hydroxylated α-cristobalite SiO2(101) (single silanols, 4.9 OH/nm²), band of the symmetric C-H stretch of CH2 bonded to two C (mixed with the C-H stretch of CH bonded to two C and Ir; the higher in wavenumber of 2 such; 2 modes per cell) at the reacting site after the step O-H* + Ir(EtCp)(cod) → O-Ir(cod)* + EtCpH (cod = 1,5-cyclooctadiene), cell area 1.6 nm² by GGA-PBEsol (remark: another conformer than in r2SCAN+rVV10; the product may have lower forms) => average length of the bonds undergoing the stretching vibration 1.104 Å